DFT results

## hydroxyl-terminated α-Al2O3(0001) at a bridging OH coverage of 15.3 nm⁻², Al atom (in CH2Al; bonded to C, and to 3 O of the surface) of the adsorbed product of the step O-AlMe2* → O-Al(CH2)* + CH4 (earlier: AlMe3 monomer binds at O-H and loses Me as CH4), coverage 0.73 per nm²
HSE06 ΔSCF on r²SCAN+rVV10 geometries results
remark: not checked against measurements; the product may have lower forms
core-level Al 2p3/2 binding-energy shift (relative to Al bonded to 3 C in gaseous AlMe3): -2.70 eV